## ordered Cd₀.₅Mg₀.₅S₀.₇₅Te₀.₂₅ (P3m1, no. 156)
r²SCAN results
formation energy: -1.11 eV per atom

## NbV₂O₆ (P3̄m1, no. 164)
r²SCAN+D3(BJ)-ATM results
remark: doubtful: it includes the strain energy of another functional's geometry
formation energy: -2.54 eV per atom

## ordered Sn₀.₂₅Si₀.₇₅C (Amm2, no. 38)
SevenNet-l3i5 (machine-learned potential) results
formation energy: 0.09 eV per atom

## YSc₄GaN₆ (Cmmm, no. 65)
PBEsol results
formation energy: -1.62 eV per atom

## ordered Ta₀.₅Nb₀.₅SSe (P3m1, no. 156)
MACE-MPA-0 (machine-learned potential) results
remark: doubtful: it includes the strain energy of another functional's geometry
formation energy: -0.93 eV per atom

## CaNiH₃ (Pm3̄m, no. 221)
PBE results
formation energy: -0.53 eV per atom

## ordered Sn₀.₂₅Si₀.₂₅Ge₀.₅ (Cm, no. 8)
BLYP results
remark: doubtful: it includes the strain energy of another functional's geometry
formation energy: 0.14 eV per atom

## Pb3Si5 (C222)
MS2 results
remark: doubtful: it includes the strain energy of another functional's geometry
formation energy: 0.43 eV per atom

## Hg₂AgF₃ (P3̄m1, no. 164)
SevenNet-0 (machine-learned potential) results
formation energy: -0.94 eV per atom

## Ni₉Pt₂Co (P4/mmm, no. 123)
MACE-MPA-0 (machine-learned potential) results
formation energy: -0.04 eV per atom

## HfSn₃O₈ (Immm, no. 71)
PBEsol results
remark: doubtful: it includes the strain energy of another functional's geometry
formation energy: -2.13 eV per atom

## MgSnS₂ (P4mm, no. 99)
LDA results
formation energy: -0.77 eV per atom

## LiLaMo₂O₈ (I4̄, no. 82)
PBEsol results
formation energy: -2.49 eV per atom

## Hf₅MnSb₂ (I4/mcm, no. 140)
PBE results
formation energy: -0.41 eV per atom

## CdMg3S4 (P3m1)
WC results
remark: doubtful: it includes the strain energy of another functional's geometry
formation energy: -1.23 eV per atom

## Cr₃Mn₃Pt₂ (P6̄m2, no. 187)
MACE-MPA-0 (machine-learned potential) results
formation energy: -0.16 eV per atom

## SnCu₃Hf₄O₁₂ (Im3̄, no. 204)
MACE-MPA-0 (machine-learned potential) results
formation energy: -2.49 eV per atom

## RbNbS₃ (Amm2, no. 38)
PBEsol results
formation energy: -1.02 eV per atom

## NbSnS₂Se₂ (P3m1, no. 156)
rev-vdW-DF2 results
formation energy: -0.66 eV per atom

## Sr₂ScTaO₆ (Amm2, no. 38)
vdW-DF results
remark: doubtful: it includes the strain energy of another functional's geometry
formation energy: -3.42 eV per atom

## ordered AlIn₀.₅Ga₀.₅O₃ (P6̄m2, no. 187)
PBEsol results
formation energy: -2.11 eV per atom

## ordered WNbS₀.₅Te₃.₅ (Cm, no. 8)
PBE results
remark: doubtful: it includes the strain energy of another functional's geometry
formation energy: -0.31 eV per atom

## CsHgSb (P6₃/mmc, no. 194)
LDA results
formation energy: -0.43 eV per atom

## MgCd2Zn3O6 (P3m1)
RPBE results
remark: doubtful: it includes the strain energy of another functional's geometry
formation energy: -1.33 eV per atom